DFT results

Within r²SCAN on r²SCAN+rVV10 geometries, a surface Ru atom (bonded to 9 Ru, and to C of the adsorbate; 0.1 Å above the adsorbate-free surface's top heavy atom; one of 2 alike) beside intact adsorbed RuCpEt(CO)2 on clean Ru(0001) (0.99 nm⁻² coverage) (remark: at best metastable, as a reacted form is lower) is found to have a Bader charge of Ru (ground state) of 0.06 e and a Bader charge of Ru (with the core hole, counting its charge) of -0.24 e.